Calculated properties

r2SCAN run on Cu2NiSiS3Te in Cm finished: magnetic moment = 0.25 μB/atom